r2SCAN+D4 gives a neutral native F interstitial (F_{i}) in Fr2LiAlF6 in P-3m1, no. 164 (30-atom cell) a total magnetic moment per cell of 1 Bohr magnetons and a highest spin moment of any atom of 0.626 Bohr magnetons.
r2SCAN+rVV10 gives Pt incorporated on the Pb sublattice (PtPb) in rock salt PbSe (6.25% Pt) (remark: doubtful) a total magnetic moment per cell of 2 Bohr magnetons and a highest spin moment of any atom of 0.862 Bohr magnetons.
GGA-PBEsol gives Ga incorporated on the Al sublattice (GaAl) (13-fold site) in β-Mn3Al9Si (1 in 18) (remark: doubtful: the moment doesn't fit the electron count, so bands are partly filled on this k-mesh) a total magnetic moment per cell of 5.349 Bohr magnetons and a highest spin moment of any atom of 1.066 Bohr magnetons.
GGA-PBEsol gives Se incorporated on the Cl sublattice (SeCl) in Cs2NaIrCl6 in P-3m1, no. 164 (1 in 18) a total magnetic moment per cell of 1 Bohr magnetons and a highest spin moment of any atom of 0.343 Bohr magnetons.
mBEEF gives Cd incorporated on the vanadium sublattice (Cd_{V}) in ilmenite-type CuVO3 in R-3, no. 148 (1 in 8) a total magnetic moment per cell of 3 Bohr magnetons and a highest spin moment of any atom of 0.524 Bohr magnetons.
r2SCAN+rVV10 predicts that a neutral Ta-on-La antisite in LaTa3O9 in Pnma (52-atom cell) (remark: doubtful: the moment doesn't fit the electron count, so bands are partly filled on this k-mesh) has a total magnetic moment per cell of 1.073 Bohr magnetons and a highest spin moment of any atom of 0.478 Bohr magnetons.
GGA-PBEsol gives Cr substituting for Cu in Cu3N in Pm-3m (4.17% Cr) (remark: doubtful: the moment doesn't fit the electron count, so bands are partly filled on this k-mesh) a total magnetic moment per cell of 3.936 Bohr magnetons and a highest spin moment of any atom of 2.665 Bohr magnetons.
rev-vdW-DF2 predicts that a neutral vacancy on the Sb sublattice (VSb) in Al5P4Sb in I-4, no. 82 (40-atom cell) has a total magnetic moment per cell of 0.998 Bohr magnetons and a highest spin moment of any atom of 0.038 Bohr magnetons.
mBEEF predicts that a neutral native F interstitial (F_{i}) in ScMoO4F in C2/m, no. 12 (28-atom cell) has a total magnetic moment per cell of 1 Bohr magnetons and a highest spin moment of any atom of 0.235 Bohr magnetons.
GGA-PBEsol predicts that neutral antisite C on the Ni sublattice (CNi) in NiCN2 in Cmcm, no. 63 (32-atom cell) has a total magnetic moment per cell of 0.000 Bohr magnetons and a highest spin moment of any atom of 1.212 Bohr magnetons.
SCAN+rVV10 predicts that Nb substituting for Mo (site 1 of 2) in WMoS4 in Cm (1 in 6) (remark: doubtful) has a total magnetic moment per cell of 0.119 Bohr magnetons and a highest spin moment of any atom of 0.030 Bohr magnetons.
PBEsol+D3(BJ) predicts that a neutral vacancy on the In sublattice (VIn) (site 4 of 4) in In7NP6 in Imm2, no. 44 (28-atom cell) has a total magnetic moment per cell of 1.041 Bohr magnetons and a highest spin moment of any atom of 0.450 Bohr magnetons.
BLYP gives Bi incorporated on the Ca sublattice (BiCa) in CaLa2Se4 in P2/m, no. 10 (1 in 4) (remark: doubtful) a total magnetic moment per cell of 0.001 Bohr magnetons and a highest spin moment of any atom of 0.000 Bohr magnetons.
HLE17 gives a neutral vacancy on the P sublattice (VP) (site 1 of 2) in KNaMg2P2 in P4mm, no. 99 (24-atom cell) (remark: doubtful) a total magnetic moment per cell of 0.999 Bohr magnetons.
rVV10 predicts that a neutral vacancy on the Rh sublattice (VRh) in BaRh2F12 in P-1, no. 2 (30-atom cell) has a total magnetic moment per cell of 9 Bohr magnetons and a highest spin moment of any atom of 1.083 Bohr magnetons.
r2SCAN+D3(BJ) predicts that a neutral vacancy on the Sn sublattice (VSn) (site 2 of 2) in HfZrSn2S8 in P2/m, no. 10 (24-atom cell) has a total magnetic moment per cell of 0.000 Bohr magnetons and a highest spin moment of any atom of 0.000 Bohr magnetons.
r²SCAN predicts that Sb incorporated on the Se sublattice (SbSe) (site 3 of 8) in HgZn7Se8 in Pm, no. 6 (1 in 16) (remark: doubtful) has a total magnetic moment per cell of 0.333 Bohr magnetons and a highest spin moment of any atom of 0.076 Bohr magnetons.
GGA-PBEsol gives Cl incorporated on the O sublattice (ClO) (2-fold site) in Rb3NaRu2O8 in P-3m1, no. 164 (1 in 24) a total magnetic moment per cell of 13 Bohr magnetons.
r2SCAN+D3(BJ) predicts that Cu incorporated on the Ge sublattice (CuGe) in GeS2 in P42/nmc, no. 137 (1 in 8) (remark: doubtful: the moment doesn't fit the electron count, so bands are partly filled on this k-mesh) has a total magnetic moment per cell of 1.444 Bohr magnetons and a highest spin moment of any atom of 0.226 Bohr magnetons.
r2SCAN+D3(BJ) predicts that Au substituting for Cd in Na2CdGe2S6 in Cc (1 in 4) has a total magnetic moment per cell of 1 Bohr magnetons and a highest spin moment of any atom of 0.265 Bohr magnetons.
r²SCAN predicts that Se incorporated on the Mg sublattice (SeMg) (6-fold site) in Mg3Nb6O11 in P-3m1, no. 164 (1 in 6) has a total magnetic moment per cell of 2 Bohr magnetons and a highest spin moment of any atom of 0.122 Bohr magnetons.
r²SCAN predicts that Pb incorporated on the Ga sublattice (PbGa) (site 2 of 2) in Ga3Al4BN8 in Cm, no. 8 (1 in 12) has a total magnetic moment per cell of 1 Bohr magnetons and a highest spin moment of any atom of 0.218 Bohr magnetons.
r²SCAN gives Ca incorporated on the Sn sublattice (CaSn) (site 2 of 2) in SnS2 in R-3m, no. 166 (1 in 12) a total magnetic moment per cell of 2 Bohr magnetons.
PBEsol+U predicts that a neutral vacancy on the Ge sublattice (VGe) in SrGeF6 in R-3, no. 148 (32-atom cell) has a total magnetic moment per cell of 2 Bohr magnetons and a highest spin moment of any atom of 0.849 Bohr magnetons.
GGA-PBEsol gives Mg incorporated on the Ag sublattice (MgAg) in orthorhombic AgCNS (1 in 8) a total magnetic moment per cell of 1 Bohr magnetons and a highest spin moment of any atom of 0.117 Bohr magnetons.
GGA-PBEsol gives Ag incorporated on the Mg sublattice (AgMg) (site 1 of 3) in Mg3CdZn4S8 in P3m1, no. 156 (1 in 9) (remark: doubtful) a total magnetic moment per cell of 0.162 Bohr magnetons and a highest spin moment of any atom of 0.033 Bohr magnetons.
r²SCAN gives a neutral vacancy on the C sublattice (v_{C}) (next to 3 Hf and 3 V) in Hf5VC2N4 in P3m1, no. 156 (48-atom cell) (remark: doubtful) a total magnetic moment per cell of 0.012 Bohr magnetons and a highest spin moment of any atom of 1.480 Bohr magnetons.
LDA predicts that N incorporated on the O sublattice (NO) (site 3 of 3) in Na3InP2O8 in C2/m, no. 12 (1 in 24) has a total magnetic moment per cell of 1 Bohr magnetons and a highest spin moment of any atom of 0.812 Bohr magnetons.
r2SCAN+rVV10 gives a neutral vacancy on the N sublattice (VN) (site 1 of 2) in BN in P-6m2, no. 187 (48-atom cell) a total magnetic moment per cell of 1 Bohr magnetons and a highest spin moment of any atom of 0.049 Bohr magnetons.
HSE predicts that Sn incorporated on the Sb sublattice (SnSb) in Na2ScSbSe4 in P2/m, no. 10 (1 in 4) (remark: doubtful) has a total magnetic moment per cell of 0.000 Bohr magnetons and a highest spin moment of any atom of 0.000 Bohr magnetons.
LDA predicts that N incorporated on the C sublattice (NC) in Al2CO in P-4m2, no. 115 (1 in 8) (remark: doubtful) has a total magnetic moment per cell of 0.332 Bohr magnetons and a highest spin moment of any atom of 0.004 Bohr magnetons.
WC predicts that Ta incorporated on the Ti sublattice (TaTi) in Sr2HfTiO6 in C2/m, no. 12 (1 in 4) (remark: doubtful) has a total magnetic moment per cell of 0.003 Bohr magnetons and a highest spin moment of any atom of 0.001 Bohr magnetons.